{"formula": "BaPbTa15O32", "sg": "R3", "xc": "MACE-MPA-0 (machine-learned potential)", "formation energy per atom [eV per atom]": -2.83}
{"formula": "SrBeAsH", "sg": "P4/nmm", "case": "neutral As-on-Be antisite, 32-atom cell", "xc": "revM06", "remark": "doubtful", "net μ_spin per cell [μ_B]": 0.000, "maximum spin magnetic moment on a single atom [μ_B]": 0.000}
{"formula": "ordered Sn0.3Ge0.7", "sg": "#44", "case": "neutral germanium vacancy (site 3 of 7), supercell of 30 atoms, under tin-rich conditions", "xc": "SOGGA", "remark": "doubtful: it includes the strain energy of another functional's geometry", "defect formation enthalpy ΔHf [eV]": 2.34}
{"formula": "thortveitite-type indium disilicate", "case": "tellurium replacing indium, sublattice concentration 1/10", "xc": "BLYP", "remark": "doubtful: it includes the strain energy of another functional's geometry", "substitutional energy [eV]": 3.91}